First-principles data

La8SiBi5 (I-4) was studied in r²SCAN+rVV10, where its ħω_p equals 1.40 eV, its r.m.s. Fermi speed equals 1.72 ×10⁵ m/s, its bulk resistivity × electron mean free path equals 48.2 ×10⁻¹⁶ Ω m², its plasma frequency along the direction where it is lowest equals 1.24 eV, its highest plasma frequency ω_p in any direction equals 1.47 eV and its ρλ product along the best axis equals 43.5 ×10⁻¹⁶ Ω m².
Within r2SCAN, Sc4ZnGaO (No. 63) is found to have a ħω_p of 1.82 eV, a r.m.s. Fermi speed of 2.21 ×10⁵ m/s, a bulk resistivity × electron mean free path of 36.4 ×10⁻¹⁶ Ω m², a plasma frequency along the direction where it is lowest of 1.67 eV, a highest plasma frequency ω_p in any direction of 1.91 eV and a ρλ product along the best axis of 33.0 ×10⁻¹⁶ Ω m².
Zr3Nb2Ir3 (No. 193) was studied in r2SCAN, where its ħω_p equals 3.40 eV, its r.m.s. Fermi speed equals 3.09 ×10⁵ m/s, its bulk resistivity × electron mean free path equals 14.9 ×10⁻¹⁶ Ω m², its plasma frequency along the direction where it is lowest equals 2.45 eV, its highest plasma frequency ω_p in any direction equals 4.76 eV and its ρλ product along the best axis equals 8.12 ×10⁻¹⁶ Ω m².
Ba2Zn2Ga (No. 12) was studied in r2SCAN, where its ħω_p equals 2.30 eV, its r.m.s. Fermi speed equals 2.80 ×10⁵ m/s, its bulk resistivity × electron mean free path equals 28.4 ×10⁻¹⁶ Ω m², its plasma frequency along the direction where it is lowest equals 2.21 eV, its highest plasma frequency ω_p in any direction equals 2.37 eV and its ρλ product along the best axis equals 25.9 ×10⁻¹⁶ Ω m².
Within r2SCAN, La2MgPd3P4 (No. 115) is found to have a ħω_p of 2.83 eV, a r.m.s. Fermi speed of 4.24 ×10⁵ m/s, a bulk resistivity × electron mean free path of 28.9 ×10⁻¹⁶ Ω m², a plasma frequency along the direction where it is lowest of 2.22 eV, a highest plasma frequency ω_p in any direction of 3.09 eV and a ρλ product along the best axis of 25.0 ×10⁻¹⁶ Ω m².
Within r2SCAN, MnRu5Ir6 (No. 65) is found to have a ħω_p of 4.22 eV, a r.m.s. Fermi speed of 3.32 ×10⁵ m/s, a bulk resistivity × electron mean free path of 10.2 ×10⁻¹⁶ Ω m², a plasma frequency along the direction where it is lowest of 3.80 eV, a highest plasma frequency ω_p in any direction of 4.66 eV and a ρλ product along the best axis of 8.72 ×10⁻¹⁶ Ω m².
Y3BC3 (No. 63) was studied in r2SCAN, where its ħω_p equals 1.53 eV, its r.m.s. Fermi speed equals 3.83 ×10⁵ m/s, its bulk resistivity × electron mean free path equals 83.2 ×10⁻¹⁶ Ω m², its plasma frequency along the direction where it is lowest equals 1.49 eV, its highest plasma frequency ω_p in any direction equals 1.57 eV and its ρλ product along the best axis equals 82.3 ×10⁻¹⁶ Ω m².
Zr4C3 (No. 12) was studied in r2SCAN, where its ħω_p equals 3.18 eV, its r.m.s. Fermi speed equals 4.30 ×10⁵ m/s, its bulk resistivity × electron mean free path equals 21.9 ×10⁻¹⁶ Ω m², its plasma frequency along the direction where it is lowest equals 2.76 eV, its highest plasma frequency ω_p in any direction equals 3.69 eV and its ρλ product along the best axis equals 16.8 ×10⁻¹⁶ Ω m².
Within r2SCAN, Ba3Pd2Au4 (No. 12) is found to have a ħω_p of 3.49 eV, a r.m.s. Fermi speed of 6.28 ×10⁵ m/s, a bulk resistivity × electron mean free path of 26.6 ×10⁻¹⁶ Ω m², a plasma frequency along the direction where it is lowest of 2.53 eV, a highest plasma frequency ω_p in any direction of 4.29 eV and a ρλ product along the best axis of 18.1 ×10⁻¹⁶ Ω m².
Within r2SCAN, Ru3Al2Ge (No. 65) is found to have a ħω_p of 6.24 eV, a r.m.s. Fermi speed of 5.65 ×10⁵ m/s, a bulk resistivity × electron mean free path of 8.57 ×10⁻¹⁶ Ω m², a plasma frequency along the direction where it is lowest of 5.35 eV, a highest plasma frequency ω_p in any direction of 6.75 eV and a ρλ product along the best axis of 7.34 ×10⁻¹⁶ Ω m².
Within r2SCAN, Lu5Ge3C (No. 193) is found to have a ħω_p of 2.19 eV, a r.m.s. Fermi speed of 2.44 ×10⁵ m/s, a bulk resistivity × electron mean free path of 27.8 ×10⁻¹⁶ Ω m², a plasma frequency along the direction where it is lowest of 1.42 eV, a highest plasma frequency ω_p in any direction of 3.23 eV and a ρλ product along the best axis of 14.3 ×10⁻¹⁶ Ω m².
Ti5WMn6 (No. 65) was studied in r2SCAN, where its ħω_p equals 4.97 eV, its r.m.s. Fermi speed equals 4.12 ×10⁵ m/s, its bulk resistivity × electron mean free path equals 9.20 ×10⁻¹⁶ Ω m², its plasma frequency along the direction where it is lowest equals 4.60 eV, its highest plasma frequency ω_p in any direction equals 5.33 eV and its ρλ product along the best axis equals 8.08 ×10⁻¹⁶ Ω m².